gas-phase abstraction Ir(acac)(CO)2 + Cl → Ir(CH3C(O)CHC(CH2)O)(CO)2 + HCl, acac: acetylacetonate / ωB97X-D3(BJ) / Hirshfeld charge on the Ir in the first product: 0.09 e / Cl-H distance (new bond in the second product): 1.28 Å / Cl-H Mayer bond order (new bond in the second product): 0.99 / Hirshfeld charge on the Cl in the second product: -0.13 e
gas-phase abstraction Ir(EtCp)(cod) + CH3 → Ir(cyclo[C(CH2CH2)CHCHCHCH])(cod) + CH4, cod: 1,5-cyclooctadiene / ωB97X-D3(BJ) / Hirshfeld charge on the Ir in the first product: 0.19 e / C-H distance (new bond in the second product): 1.10 Å / C-H Mayer bond order (new bond in the second product): 1.00 / Hirshfeld charge on the C in the second product: -0.17 e
the gas-phase abstraction IrF6 + H → IrF5 + HF / ωB97X-D3(BJ) (remark: a ground state's spin is unsure) / Hirshfeld charge on the Ir in the first product: 0.84 e
gas-phase abstraction Ir(EtCp)(cod) + H → Ir(cyclo[C(CHCH3)CHCHCHCH])(cod) + H2, cod: 1,5-cyclooctadiene / ωB97X-D3(BJ) / Hirshfeld charge on the Ir in the first product: 0.19 e / H-H distance (new bond in the second product): 0.76 Å / H-H Mayer bond order (new bond in the second product): 1.00
abstraction IrH(CO)4(g) + CH3(g) → Ir(CO)4(g) + CH4(g) / ωB97X-D3(BJ) / Hirshfeld charge on the Ir in the first product: -0.04 e / C-H distance (new bond in the second product): 1.10 Å / C-H Mayer bond order (new bond in the second product): 1.00 / Hirshfeld charge on the C in the second product: -0.17 e